Calculated properties

* oxygen on Fe_ML/Ni(111): the mean of r²SCAN and BEEF-vdW Ead of O at 1/4 ML coverage -3.15 eV, incremental adsorption energy of O from 1/4 to 1/2 ML coverage -2.03 eV, differential O adsorption energy from 1/2 to 1 ML -1.20 eV, ΔWF at 1/4 ML coverage 0.54 eV, out-of-plane O vibration frequency at 1/4 monolayer 532 cm^-1, E(swapped) − E(unswapped) for the top two layers under oxygen 0.25 eV atom⁻¹
* Ga-for-Si substitution in layer 2 of a-Ni0.50(Si,Ge)0.50/Si0.5Ge0.5 interface sample 1 (site 2, NN: 2 Ge + 2 Si): a tunnelling model on HSE06 + SOC log₁₀[ρc/(Ω cm²)] -9.17
* oxygen adsorbed on a single atomic layer of palladium on gold (111) after a dose of 10 langmuir of O2 at 450 kelvin: r²SCAN (VASP) incremental adsorption energy per atom for the last O atoms -1.59 eV, ⟨E_ads(O)⟩ -1.54 eV
* Ga-for-Si substitution in layer 4 of a-Ti0.50(Si,Ge)0.50/Si0.5Ge0.5 interface sample 14 (site 1, NN: 2 Ge + 2 Si): r²SCAN (VASP, unrelaxed) dopant segregation energy referenced to the bulk -0.27 eV, change in electron barrier height (ΔΦB,n) 0.682 eV